PBEsol ΔSCF on r2SCAN+rVV10 geometries gives a surface Hf atom (bonded to 5 O and N, and to Cl of the adsorbate; 1.2 Å below the adsorbate-free surface's top heavy atom) beside the adsorbed product of the step N-H* + HfCl4 → N-HfCl3* + HCl on aminated monoclinic HfO2(001), with 3.8 bridging NH2 and 3.8 bridging OH per nm² (coverage 0.95 per nm²) (remark: its lab check passed, but had no case like this; the surface is metastable, as it has a lower form; its calibration, in a metal, may not carry over; the product may have lower forms; less sure for a transition metal in a compound) a Hf 4f7/2 core ionization energy (relative to the vacuum level of the surface with no adsorbate, calibrated using one experimental peak) of 20.20 eV.